Calculated properties

Formula	System	Functional	Remark	Result
cyclo[CCHCH(O)CHCHCH]_ad + O_ad → cyclo[CCCH(O)CHCHCH]_ad + OH_ad on the (10-15) surface of Ru	-	r²SCAN+rVV10//rev-vdW-DF2	the same calculation in rev-vdW-DF2 missed its lab check	E_act vs. separately adsorbed reactants 1.32 eV
amorphous HfO2 with an unpassivated surface	ligand transfer O* + COF2 → O-COF* + F*, which hands F to a top Hf atom (originally bonded to 5 O), cell area 1.19 nm²	rev-vdW-DF2//r²SCAN+rVV10	not checked against measurements; one patch of a glass that a learned potential made	activation energy from the adsorbed state 0.05 eV; energy of the transition state relative to the isolated reactants -1.79 eV; reverse barrier 1.11 eV
amorphous Al2O3 with 7.2 OH/nm²	Mo(CO)6 adsorbed on a full inhibitor layer of hexanethiol (bound by HexSH + OH* → C6H13S* + H2O; 4.5 per nm²), supercell area of 1.11 nm²	transition-state theory on optB88-vdW//r²SCAN+rVV10	not checked against measurements; one patch of a glass that a learned potential made; the slab has a lower form; with estimated vibrations	log10 of the molecular desorption rate constant in s⁻¹ at 150 °C 10.3; log10 of the molecular desorption rate constant in s⁻¹ at 250 °C 11.5; log10 of the molecular desorption rate constant in s⁻¹ at 350 °C 12.3
gaseous ZrCl(OMe)2⁺	singlet, cation of: chlorodimethoxozirconium	ωB97X-D3(BJ)	-	zero-point energy 2.332 eV